{"formula": "non-crystalline Si₀.₈₁Ba₀.₁₉O₀.₃N₁.₀₁", "xc": "DFT-r2SCAN", "remark": "a learned potential made the glass", "static dielectric constant": 9.79}